{"compound": "ZrSi2O6", "space_group": "C222", "system": "+2.4% biaxial strain in the (001) plane, other dimensions held", "method": "DFT (LDA)", "electron effective mass [m₀]": 0.66}
{"compound": "HfMn2", "space_group": "#194", "system": "(11-20)-plane biaxial strain: +2%, cell clamped out of plane", "method": "DFT (LDA)", "mean distance to the closest neighbouring atom [angstrom]": 2.522, "shortest Hf–neighbor distance in the first coordination shell [angstrom]": 2.817, "distance from hafnium to the furthest atom in its first coordination sphere [angstrom]": 3.019}
{"compound": "ordered Sn0.25Ge0.375Si0.375", "space_group": "#8", "method": "DFT (r2SCAN)", "a-axis lattice constant [angstrom]": 13.63, "lattice parameter b [angstrom]": 4.099, "c-axis length [angstrom]": 7.113, "D_calc [g/cm^3]": 4.575, "mean distance to the closest neighbouring atom [angstrom]": 2.464, "interaxial angle β in the conventional cell [degrees]": 99.76}
{"compound": "GeBiSbTe4", "system": "ultrathin sheet, +1% in-plane uniaxial strain perpendicular to the shortest lattice vector", "method": "DFT (LDA)", "E_vac − E_VBM [eV]": 5.23}
{"compound": "ordered Sb2Se0.5Te2.5", "space_group": "#8", "method": "rev-vdW-DF2", "a-axis lattice constant [angstrom]": 15.25, "lattice parameter b [angstrom]": 4.242, "c-axis length [angstrom]": 9.804, "D_calc [g/cm^3]": 6.331, "mean distance to the closest neighbouring atom [angstrom]": 2.861, "interaxial angle β in the conventional cell [degrees]": 95.21}
{"compound": "PdNi3GeSi3", "space_group": "#6", "system": "-2.25% isotropic strain within the (100) plane", "method": "DFT-PBEsol", "average volume per atom [A^3/atom]": 12.6}
{"compound": "NbC", "space_group": "#194", "method": "PET-OMAD-S (machine-learned potential)", "elastic stiffness c44 [GPa]": 138.4, "Poisson's ratio (Voigt–Reuss–Hill average)": 0.265, "polycrystalline P-wave velocity [km/s]": 7.960, "transverse acoustic velocity vT in polycrystalline form [km/s]": 4.500, "Debye temperature ΘD from the average sound velocity [K]": 661.8, "observed": "NbC (Fm-3m): Poisson's ratio = 0.22 (298 K), Debye temperature = 761 K (calorimetric, per gram-atom basis, average or preferred value, low-temperature heat capacity)"}
{"compound": "Ni2PdSn", "space_group": "#225", "method": "DFT-PBEsol", "lowest q = 0 optical phonon frequency ν_opt (minus sign if imaginary) [1/cm]": 158.0}
{"compound": "ZrTiO4", "space_group": "Pc", "system": "+1.8% shear strain between [001] and [010]", "method": "DFT-PBEsol", "E(ε) − E(0) [meV atom⁻¹]": 0.874, "τ [GPa]": 1.421}
{"compound": "ordered Cd0.5Zn0.5Se", "space_group": "#156", "system": "under 6 GPa", "method": "DFT-PBEsol", "lowest q = 0 optical phonon frequency ν_opt (minus sign if imaginary) [1/cm]": 26.25}
{"compound": "RbMg2AsSe", "space_group": "#119", "system": "-1% isotropic strain within the (001) plane", "method": "LDA (VWN)", "calculated bandgap energy [eV]": 0.57}
{"compound": "cubic BaTiO3", "space_group": "#221", "system": "uniaxial strain ∥ [110]: +1%", "method": "DFT-PBEsol", "E(ε) − E(0) [meV atom⁻¹]": 1.096, "tension-positive uniaxial stress [GPa]": 2.862}